Q: What does r²SCAN+rVV10 give for monoclinic Pd3Rb2P2 (space group C2)?
A: The position of the reflectivity dip is 520 nm and the reflectivity at the bottom of the spectral dip is 24 %.

Task: estimate the r2SCAN meta-GGA result for orthorhombic InZnRh (space group Cmcm).
Answer: position of the reflectivity dip 520 nm and reflectivity at the bottom of the spectral dip 35 %

Task: estimate the r2SCAN meta-GGA result for orthorhombic Ir2SrB2 (space group Fddd).
Answer: position of the reflectivity dip 570 nm and reflectivity at the bottom of the spectral dip 40 %

Q: What does r2SCAN meta-GGA give for tetragonal CoCa2 (space group I4/mmm)?
A: The position of the reflectivity dip is 550 nm and the reflectivity at the bottom of the spectral dip is 47 %.